{"compound": "pre-reaction complex of the gas-phase ligand exchange MoOCl3 + AlI3 → MoOCl2I + AlClI2", "system": "spin doublet", "method": "ωB97X-D3(BJ)", "molybdenum–chlorine distance for the bond that the reaction cleaves [Å]": 2.24, "Mayer bond order of the Mo–Cl bond broken in the reaction": 1.15, "aluminum–iodine distance for the bond that the reaction cleaves [Å]": 2.58, "Mayer bond order of the Al–I bond broken in the reaction": 0.67, "molybdenum–iodine distance for the bond that the reaction forms [Å]": 2.84, "Mo-I Mayer bond order (bond formed by the reaction)": 0.72}
{"compound": "transition structure for formation of MoHCl4 and SiH3SiH2Cl via gas-phase ligand exchange of MoCl5 with Si2H6", "system": "via the spin-doublet route", "method": "ωB97X-D3(BJ)", "r(Mo–Cl) for the bond being broken [Å]": 2.49, "bond order (Mayer) of the Mo–Cl bond undergoing cleavage": 0.66, "r(Si–H) for the bond being broken [Å]": 1.66, "bond order (Mayer) of the Si–H bond undergoing cleavage": 0.36, "forming Mo–H bond length [Å]": 1.75, "MBO of the forming Mo–H bond": 0.52}
{"compound": "transition state of the gas-phase protolysis MoO2Cl2 + HN(CH3)2 → MoO2(N(CH3)2)Cl + HCl", "system": "on the S = 0 spin surface", "method": "ωB97X-D3(BJ)", "r(Mo–Cl) for the bond being broken [Å]": 3.13, "bond order (Mayer) of the Mo–Cl bond undergoing cleavage": 0.26, "r(H–N) for the bond being broken [Å]": 1.42, "bond order (Mayer) of the H–N bond undergoing cleavage": 0.23, "forming Mo–N bond length [Å]": 2.00, "MBO of the forming Mo–N bond": 0.79}
{"compound": "gaseous MoCl(PMe3)2⁺", "system": "quintet, cation of: chlorobis(trimethylphosphine)molybdenum", "method": "ωB97X-D3(BJ)", "Mo-Cl internuclear distance [Å]": 2.296, "distance from the Mo centre to the nearest ligand P atom [Å]": 2.442, "longest centre–ligand distance r_max(Mo–P) [Å]": 2.522, "Cl-Mo-P bond angle (min.) [°]": 103, "maximum Cl-Mo-P angle [°]": 161, "P–Mo–P interatomic angle [°]": 96}